Calculated properties

compound; symmetry; theory; density of states within about 0.2 eV of the Fermi level [states/eV per atom]; spin polarisation near the Fermi level [%]; largest spin moment on one atom [μB]
Co3Pt2Al3; R-3m; DFT-PBEsol; 0.902; -56.73; 1.601